DD-PBE0 on HSE06 geometries gives a Li–vacancy defect pair (Li_Ga–Va_N) in wurtzite gallium nitride (q = 0, S = 1/2, approximate Cs symmetry) (remark: this charge is never the stable one) a net spin on all the Ga atoms of 0.61 electrons, a net spin on all the Li atoms of 0.06 electrons and a net spin on all the N atoms of 0.34 electrons.
PBEsol on HSE06 geometries gives Li on Ga's site next to S on O's site in β-Ga2O3 [C2/m] (charge +1, spin 1/2, on the Ga site with 4 O at a mean 1.84 Å and the O site with 3 Ga at a mean 1.91 Å, about C1 symmetry) (remark: this charge is never the stable one) a net spin on all the Ga atoms of 0.03 electrons, a net spin on all the Li atoms of 0.00 electrons, a net spin on all the O atoms of 0.40 electrons and a net spin on all the S atoms of 0.57 electrons.
PBEsol on HSE06 geometries predicts that a Ga–S defect pair (Ga_Si–S_O) in alpha-quartz silica [P3_221] (q = +2, S = 1/2, approximately C1 symmetry) has a net spin on all the Ga atoms of 0.00 electrons, a net spin on all the O atoms of 0.33 electrons, a net spin on all the S atoms of 0.66 electrons and a net spin on all the Si atoms of 0.01 electrons.
DD-PBE0 on HSE06 geometries gives a Ga–La defect pair (Ga_Zr–La_Zr) in monoclinic zirconia (q = -1, S = 1/2, approximately C1 symmetry) (remark: this charge is never the stable one) a net spin on all the Ga atoms of 0.00 electrons, a net spin on all the La atoms of 0.01 electrons, a net spin on all the O atoms of 1.02 electrons and a net spin on all the Zr atoms of -0.03 electrons.
PBEsol on HSE06 geometries predicts that a Si–H defect pair (Si_Ga–H_i) in cubic gallium phosphide (spin-1/2 defect with charge +1 in a roughly C_3v configuration) (remark: this charge is never the stable one) has a net spin on all the Ga atoms of 0.13 electrons, a net spin on all the H atoms of 0.14 electrons, a net spin on all the P atoms of 0.53 electrons and a net spin on all the Si atoms of 0.20 electrons.